Co5Si(110) surface [P4/mmm, tetragonal], 3.6 Å film
functional: HISS
remark: doubtful: the cells may be in different spin or electronic states, so their differences needn't come from the stated change
E_vac − E_F: 4.3 eV

Ba2NiO4(001) surface [I4/mmm, tetragonal], 12.9 Å film
functional: WC
density of electronic states g(E) within roughly 0.2 eV on either side of the Fermi level: 1.072 states/eV per atom